Calculated properties

With HSE06, we obtain for copper at the germanium position (CuGe) in tetragonal germanium dioxide (charge state -2, total spin 1/2, point group close to C2h) a net spin on all the Cu atoms of 0.80 electrons, a net spin on all the Ge atoms of 0.00 electrons and a net spin on all the O atoms of 0.20 electrons.
With HSE06, we obtain for a copper–gallium defect pair (CuZn–GaZn) in wurtzite zinc oxide (+1 charge state, S = 1/2, symmetry close to C1) a net spin on all the Cu atoms of 0.79 electrons, a net spin on all the Ga atoms of 0.00 electrons, a net spin on all the O atoms of 0.20 electrons and a net spin on all the Zn atoms of 0.01 electrons.